Simulation summary

α-AlF3(11-20), reaction Al(py)2* + 3 F* → Al vacancy + AlF3(py)2(g) (py = pyridine) at a top Al atom (originally bonded to 5 F), 1.39 nm² cell by ωB97M-V//r²SCAN+rVV10 (remark: not checked against measurements; a state may be metastable) => E$_{des}$(etch product) 4.92 eV
YF$_{3}$ (010) with one YF$_{3}$ unit added, reaction Y(CH3)2* + F* → YF(CH3)2(g) at the added Y atom (originally bonded to 6 F), cell area 1.66 nm² by rev-vdW-DF2//r²SCAN+rVV10 (remark: not checked against measurements) => E$_{des}$(etch product) 2.64 eV